RPBE//r2SCAN+rVV10 run on OH-terminated SiO2(101) (α-cristobalite, single silanols, 4.9 OH nm⁻²), etch step (*O)3SiF + HF(g) + MeOH(g) → (*O)2SiF2 + *OH + CH3OH(g) (HF breaking the Si-O back bond, with MeOH as the proton's relay), lateral cell size: 1.63 nm² (remark: not checked against measurements) finished: pre-reaction coadsorption energy of the two molecules (negative values indicate binding) = -0.78 eV, ΔE (separated reactants → separated products) = 0.52 eV, reaction energy ΔE at the most favourable site found (isolated reactants to isolated products) = -0.07 eV, ΔE_rxn from isolated reactants to adsorbed products (before desorption) = 0.43 eV